DFT results

formula & case & method & remark & (+5/+4) charge transition level above the VBM of amorphous InGa$_{3}$Zn$_{2}$O$_{8}$ [eV] & (+4/+2) charge transition level above the VBM of amorphous InGa$_{3}$Zn$_{2}$O$_{8}$ [eV] \\
\hline
O-site N with added H close to the a-HfO$_{2}$/a-InGa$_{3}$Zn$_{2}$O$_{8}$ interface & 2.3 Å deep in a-InGa$_{3}$Zn$_{2}$O$_{8}$, measured from interface 1 & HSE06 & one site in one model; a metastable level; the glass itself may hold the carrier; the passivant doesn't stay bonded at the defect; includes a wider rearrangement of the stack; its depth differs with its charge; this method missed its lab check & 2.33 & 2.12 \\